Computed values

- In1 O3 Sb1 (space group No. 148): r2SCAN+rVV10 per-atom electron population of the occupied In(5s) states 0.5, occupied In 5s band centre relative to the VBM -5.22 eV, per-atom electron population of the occupied In(5p) states 0.7, occupied In 5p band centre relative to the VBM -3.59 eV, per-atom electron population of the occupied Sb(5s) states 1.5, occupied Sb 5s band centre relative to the VBM -5.98 eV
- Fe1 O8 Rh3 Zn2 (space group No. 166): r2SCAN+U per-atom electron population of the occupied O(2p) states 5.1, occupied O 2p band centre relative to the VBM -4.73 eV
- In1 Se6 Sr5 (space group No. 12): r2SCAN+rVV10 per-atom electron population of the occupied In(5s) states 1.4, occupied In 5s band centre relative to the VBM -4.16 eV, per-atom electron population of the occupied In(5p) states 1.4, per-atom electron population of the occupied Se(4p) states 5.3, occupied Se 4p band centre relative to the VBM -2.50 eV
- Nb4 Ru5 Zn1 (space group No. 123): r2SCAN per-atom electron population of the occupied Nb(4d) states 4.0, normalized first moment of the occupied Nb 4d projected density of states about E_F -3.55 eV, per-atom electron population of the occupied Ru(4d) states 7.3, normalized first moment of the occupied Ru 4d projected density of states about E_F -3.29 eV, per-atom electron population of the occupied Zn(3d) states 10, normalized first moment of the occupied Zn 3d projected density of states about E_F -7.43 eV
- Ag2PS5 (space group Cm): r2SCAN+rVV10 per-atom electron population of the occupied Ag(4d) states 9.7, normalized first moment of the occupied Ag 4d projected density of states about E_F -3.98 eV, per-atom electron population of the occupied P(3p) states 2.8, per-atom electron population of the occupied S(3p) states 4.4, normalized first moment of the occupied S 3p projected density of states about E_F -3.63 eV
- C11H12ClNO4 (space group P-1): r2SCAN+rVV10 per-atom electron population of the occupied N(2p) states 3.5, occupied N 2p band centre relative to the VBM -6.83 eV, per-atom electron population of the occupied Cl(3p) states 5.7, occupied Cl 3p band centre relative to the VBM -0.91 eV
- Ba2 La1 Zn6 (space group No. 191): r2SCAN per-atom electron population of the occupied Zn(3d) states 10, normalized first moment of the occupied Zn 3d projected density of states about E_F -7.36 eV
- Pd1 Ru1 Sn2 Ta2 (space group No. 122): r2SCAN per-atom electron population of the occupied Ta(5d) states 3.8, occupied Ta 5d band centre relative to the VBM -1.91 eV, per-atom electron population of the occupied Ru(4d) states 7.4, occupied Ru 4d band centre relative to the VBM -2.31 eV, per-atom electron population of the occupied Pd(4d) states 9.1, occupied Pd 4d band centre relative to the VBM -4.19 eV
- Ge1 La1 Pt1 (space group No. 187): r2SCAN per-atom electron population of the occupied La(5d) states 1.9, normalized first moment of the occupied La 5d projected density of states about E_F -2.67 eV, per-atom electron population of the occupied La(4f) states 0.2, normalized first moment of the occupied La 4f projected density of states about E_F -1.72 eV, per-atom electron population of the occupied Pt(5d) states 9.0, normalized first moment of the occupied Pt 5d projected density of states about E_F -3.42 eV
- Cu1 Ga1 Mn1 (space group No. 194): r2SCAN per-atom electron population of the occupied Ga(4p) states 2.9, normalized first moment of the occupied Ga 4p projected density of states about E_F -3.54 eV
- C9H16O (space group P31): r2SCAN+rVV10 per-atom electron population of the occupied C(2p) states 3.0, occupied C 2p band centre relative to the VBM -3.78 eV, per-atom electron population of the occupied H(1s) states 0.7, occupied H 1s band centre relative to the VBM -4.62 eV, per-atom electron population of the occupied O(2p) states 4.7, occupied O 2p band centre relative to the VBM -3.29 eV
- Ag1 Ba2 Bi1 (space group No. 225): r2SCAN+rVV10 per-atom electron population of the occupied Bi(6p) states 4.8, occupied Bi 6p band centre relative to the VBM -1.69 eV
- Cu1 Ge4 Pd2 (space group No. 166): r2SCAN per-atom electron population of the occupied Ge(4p) states 2.6, normalized first moment of the occupied Ge 4p projected density of states about E_F -3.63 eV
- Ag6 Ba1 Sn6 (space group No. 71): r2SCAN per-atom electron population of the occupied Sn(5p) states 2.9, normalized first moment of the occupied Sn 5p projected density of states about E_F -3.08 eV
- Ag2 Ga4 Mg3 Zn2 (space group No. 164): r2SCAN per-atom electron population of the occupied Ag(4d) states 9.8, normalized first moment of the occupied Ag 4d projected density of states about E_F -5.51 eV, per-atom electron population of the occupied Zn(3d) states 9.9, normalized first moment of the occupied Zn 3d projected density of states about E_F -7.67 eV, per-atom electron population of the occupied Ga(4s) states 1.5, normalized first moment of the occupied Ga 4s projected density of states about E_F -6.19 eV
- Hf1 N3 Zr5 (space group No. 65): r2SCAN per-atom electron population of the occupied Hf(5d) states 2.7, normalized first moment of the occupied Hf 5d projected density of states about E_F -2.23 eV, per-atom electron population of the occupied Zr(4d) states 2.8, normalized first moment of the occupied Zr 4d projected density of states about E_F -2.11 eV, per-atom electron population of the occupied N(2p) states 4.1, normalized first moment of the occupied N 2p projected density of states about E_F -4.88 eV
- Hf3GeCN (space group P-3m1): r2SCAN per-atom electron population of the occupied Hf(5d) states 2.8, normalized first moment of the occupied Hf 5d projected density of states about E_F -3.63 eV, per-atom electron population of the occupied Ge(4s) states 1.4, normalized first moment of the occupied Ge 4s projected density of states about E_F -9.01 eV, per-atom electron population of the occupied Ge(4p) states 2.8, normalized first moment of the occupied Ge 4p projected density of states about E_F -3.28 eV
- C12H10Br2N2Zn (space group No. 2): r2SCAN+rVV10 per-atom electron population of the occupied C(2p) states 2.8, occupied C 2p band centre relative to the VBM -4.77 eV, per-atom electron population of the occupied Br(4p) states 5.7, occupied Br 4p band centre relative to the VBM -0.90 eV
- Pd3Au2Sn8 (space group Cmmm): r2SCAN per-atom electron population of the occupied Sn(5p) states 2.5, normalized first moment of the occupied Sn 5p projected density of states about E_F -3.68 eV
- Hg2 In1 K1 Se4 (space group No. 23): r2SCAN+rVV10 per-atom electron population of the occupied In(5p) states 1.6, per-atom electron population of the occupied Se(4p) states 4.8, occupied Se 4p band centre relative to the VBM -1.55 eV
- CsPO2N2H4 (space group P43212): r2SCAN per-atom electron population of the occupied N(2p) states 4.4, occupied N 2p band centre relative to the VBM -4.24 eV, per-atom electron population of the occupied H(1s) states 0.5, occupied H 1s band centre relative to the VBM -6.67 eV
- Cu1 Pd2 Zr2 (space group No. 127): r2SCAN per-atom electron population of the occupied Zr(4d) states 3.0, normalized first moment of the occupied Zr 4d projected density of states about E_F -2.42 eV, per-atom electron population of the occupied Pd(4d) states 9.2, normalized first moment of the occupied Pd 4d projected density of states about E_F -4.14 eV, per-atom electron population of the occupied Cu(3d) states 9.7, normalized first moment of the occupied Cu 3d projected density of states about E_F -2.53 eV
- Ti3 Zn1 (space group No. 223): r2SCAN per-atom electron population of the occupied Ti(3d) states 3.1, normalized first moment of the occupied Ti 3d projected density of states about E_F -1.14 eV, per-atom electron population of the occupied Zn(3d) states 9.9, normalized first moment of the occupied Zn 3d projected density of states about E_F -7.13 eV
- sabinaite (Na4Zr2TiO4(CO3)4): r2SCAN per-atom electron population of the occupied Zr(4d) states 1.7, occupied Zr 4d band centre relative to the VBM -3.16 eV, per-atom electron population of the occupied Ti(3d) states 1.9, occupied Ti 3d band centre relative to the VBM -2.83 eV, per-atom electron population of the occupied C(2p) states 1.4, occupied C 2p band centre relative to the VBM -5.84 eV